DFT results

Calculations on Li2ScTa (Pmm2) (+1.5% uniaxial strain along [100], other dimensions held) with PET-MAD-S 1.6 (machine-learned potential) yield an energy relative to the unstrained cell of 1.791 meV/atom and a uniaxial stress, positive in tension of 1.935 GPa.
Calculations on hexagonal ZnSe with HSE06@PBE yield a calculated band gap of 2.4 eV. In the lab, it shows a band gap of 2.8 eV (wurtzite).
Calculations on CdZnGeO4 (Imma) (+1% biaxial strain in the (010) plane) with PBEsol yield a mean electron effective mass of 0.19 m_e.
Calculations on Zn2SiGeP4 (Pc) (+1.2% isotropic strain within the (010) plane) with r2SCAN yield an energy relative to the unstrained cell of 3.402 meV/atom and a mean in-plane stress, positive in tension of 2.320 GPa.